DFT results

One H2 molecule in amorphous GeO2 (at one cell's lowest site, centred 2.72 Å from the nearest atom of the undisturbed glass, closest contact H to O 2.52 Å) was studied in r2SCAN+rVV10 (remark: not checked against measurements; a learned potential made the glass), where its solution energy (relative to the free gas, negative if bound) equals -0.15 eV and its change in zero-point energy on dissolution equals 0.08 eV. One NH3 molecule in B-doped silica glass with B/Si = 4/15 (simulated as Si30B8O72) (most stable location in one simulation box, center-to-nearest-atom distance in undisturbed glass: 2.08 Å, shortest contact: N···B 1.64 Å) was studied in r2SCAN on r2SCAN+rVV10 geometries (remark: not checked against measurements; the glass is a bond-switching model), where its solution energy (relative to the free gas, negative if bound) equals -0.99 eV. A tin interstitial defect in IrSi [Pnma] was studied in PBEsol on r2SCAN geometries (remark: not checked against measurements; it pushes an atom of Si off its site), where its solution energy of Sn relative to bulk Sn equals 2.99 eV. Within DD-PBE0 on r2SCAN geometries, an excess Co atom in non-crystalline Al3O3N (charge state +3, EF at midgap, averaged over the lowest-energy site of each cell) (remark: not checked against measurements; a learned potential made the glass) is found to have a solution energy relative to an isolated Co atom of -0.71 eV. Within r2SCAN+rVV10 on rescaled r2SCAN geometries, the bound N–vacancy pair, with the vacancy on the Ni site, in Al3Ni2 [P-3m1] (N coordinated by 4 Al, vacancy formation energy included, N from NH3 releasing H2, removed Ni referenced to elemental Ni) (remark: not checked against measurements) is found to have an energy of solution ΔE_sol (ZPE not included) of 2.44 eV and a solution energy E_sol with r²SCAN ZPE of 2.01 eV. Within r2SCAN, an indium dopant on a nickel site in Ni2Si [Pnma] (lowest-energy inequivalent site, rich limits bounded by the elemental phases or spontaneous vacancy formation, competing compounds not considered) (remark: not checked against measurements) is found to have a dissolution energy of In from bulk In (Ni-rich) of 3.02 eV and a dissolution energy of In from bulk In (Si-rich) of 2.23 eV. A rhenium dopant on a tantalum site in Ta2C [P-3m1] was studied in optB86b-vdW on r2SCAN geometries (remark: not checked against measurements), where its defect formation energy of dissolved Re, chemical potentials fixed by bulk Re and bulk Ta equals 1.17 eV. Within r2SCAN, a beryllium dopant on a platinum site in Al2Pt [Fm-3m] (remark: not checked against measurements) is found to have a defect formation energy of dissolved Be, chemical potentials fixed by bulk Be and bulk Pt of 2.90 eV. Within DD-PBE0 on r2SCAN geometries, interstitial Ti in Si-rich a-SiN:H (13 at.% H) (charge state +4, EF at midgap, averaged over the lowest-energy site of each cell) (remark: not checked against measurements; the glass is a bond-switching model; charge or spin leaves the guest in some cells; an electronic state is unsure; the guest binds to a flaw of the glass in some cells) is found to have a solution energy relative to an isolated Ti atom of 1.59 eV. Within RPBE on r2SCAN geometries, a titanium interstitial defect in MoP [P-6m2] (remark: not checked against measurements) is found to have a solution energy of Ti relative to bulk Ti of 5.46 eV. Ir on N's site in Ta5N6 [P63/mcm] was studied in PBEsol on r2SCAN geometries (remark: not checked against measurements), where its Ir impurity formation energy, referenced to bulk Ir and N2 equals 4.67 eV. The bound F–vacancy pair, with the vacancy on the Hf site, in HfB2 [P6/mmm] (F coordination: 6 B + 2 Hf, incl. E_f of the Hf vacancy, μ_F from F2(g), μ_Hf from elemental Hf) was studied in r2SCAN (remark: not checked against measurements), where its energy of solution ΔE_sol (ZPE not included) equals 4.74 eV and its solution energy E_sol including zero-point energy equals 4.76 eV. Within PBEsol on r2SCAN geometries, Au on Nb's site in Nb2N [P-31m] (rich limits set by the pure elements or spontaneous vacancies, ignoring other compounds) (remark: not checked against measurements) is found to have a dissolution energy of Au from bulk Au (Nb-rich) of 3.28 eV and a dissolution energy of Au from bulk Au (N-rich) of 1.67 eV. A gallium dopant on an aluminum site in AlSc [Pm-3m] (chemical potentials bounded by the elemental phases or spontaneous vacancy formation, competing compounds not considered) was studied in PBEsol on r2SCAN geometries (remark: not checked against measurements), where its dissolution energy of Ga from bulk Ga (Sc-rich) equals -1.24 eV and its dissolution energy of Ga from bulk Ga (Al-rich) equals -0.30 eV. A lanthanum dopant on a titanium site in TiRu [Pm-3m] was studied in optB86b-vdW on r2SCAN geometries (remark: not checked against measurements), where its defect formation energy of dissolved La, chemical potentials fixed by bulk La and bulk Ti equals 3.54 eV. Within r2SCAN, Ta on Mo's site in Mo3Si [Pm-3n] (remark: not checked against measurements) is found to have a defect formation energy of dissolved Ta, chemical potentials fixed by bulk Ta and bulk Mo of -0.26 eV.